{"compound": "VGaO3", "space_group": "R3c, No. 161", "system": "substrate: sapphire(0001)", "method": "r2SCAN+U", "strain at the best simple match to sapphire(0001) [%]": 5.6, "strain at the best match to sapphire(0001) that keeps its symmetry [%]": 5.6, "strain at the best simple match to sapphire(0001) that keeps its symmetry [%]": 5.6, "smallest cell that fits sapphire(0001) within 2% [Å²]": 196}